Computed values

Within r2SCAN+SOC, MnTiTe3 (R-3) is found to have a Mn orbital moment for magnetization along the c axis of 0.032 Bohr magnetons, a Ti orbital moment for magnetization along the c axis of -0.012 Bohr magnetons and an orbital moment of Mn for a-axis magnetisation of 0.037 Bohr magnetons.
monoclinic P₂S₆Sn₂ (No. 14) was studied in r2SCAN+SOC, where its conductivity-to-relaxation-time ratio (undoped, most conductive direction, 900 K) equals 0.00011 ×10¹⁸ per Ω m s, its relaxation-time-normalized conductivity at 900 K (undoped, second-highest principal value) equals 2.8e-05 ×10¹⁸ per Ω m s and its σ_3/τ (undoped, 900 K) equals 2.5e-05 ×10¹⁸ per Ω m s.
Within r2SCAN, the 193Ir Mössbauer spectrum of orthorhombic IrZn₂Zr (No. 59) is found to have an Ir quadrupole splitting of -1.32 mm/s, a principal component of the electric field gradient at the iridium site of -8.35 ×10²¹ V/m² and an electric field gradient asymmetry η at the iridium nucleus of 0.40.
tetragonal Al₅Fe₂Ta (No. 139) was studied in r2SCAN+SOC, where its anisotropy constant K equals 0.12 MJ/m³ and its anisotropy energy E_ani equals 0.043 meV per magnetic atom.